{"compound": "Fe", "space_group": "Im-3m", "system": "substitutional Ni on the Fe site at the 1/2⟨111⟩ screw dislocation, Burgers vector b = 1/2⟨111⟩, ξ = ⟨111⟩, linear defect density of 1 per 7.4 Å", "method": "RPBE", "remark": "functionals differ widely in iron", "Hirshfeld moment of Ni (at the core) [μB]": 0.84}